{"formula": "BaCuMnF₇", "sg": "C2/c", "xc": "DFT (r2SCAN)", "largest spin moment on one atom [μB]": 3.730}
{"formula": "Gd₂AuGeSi₂", "sg": "Fmmm", "xc": "PBE+U", "largest spin moment on one atom [μB]": 6.930}
{"formula": "CaMn₂F₈", "sg": "I422", "xc": "PBE+U", "largest spin moment on one atom [μB]": 3.840}
{"formula": "Ti₃TaO₈", "sg": "Immm", "xc": "DFT-PBEsol", "largest spin moment on one atom [μB]": 0.136}
{"formula": "V₇Cu₃B₂C₆", "sg": "P6/mmm", "xc": "DFT-PBE", "largest spin moment on one atom [μB]": 0.000}
{"formula": "Ba₅Fe₄CO₁₃", "sg": "Pm", "xc": "PBE+U", "largest spin moment on one atom [μB]": 4.220}
{"formula": "Gd2O2Se", "sg": "P-3m1", "case": "+1.5% uniaxial strain along [0001]", "xc": "DFT-PBEsol", "largest spin moment on one atom [μB]": 6.781, "energy relative to the unstrained cell [meV/atom]": 1.847, "uniaxial stress, positive in tension [GPa]": 2.257}
{"formula": "Bi₂FeAlO₆", "sg": "R3", "case": "+1% uniaxial strain along [0001]", "xc": "SCAN", "largest spin moment on one atom [μB]": 4.066}